{"formula": "zincblende ZnSe", "case": "(001) in-plane biaxial strain of +3.6%", "xc": "Stillinger-Weber (force field)", "strain energy E_s [meV/atom]": 17.77, "half-trace of the in-plane stress tensor (compression negative) [GPa]": 3.516}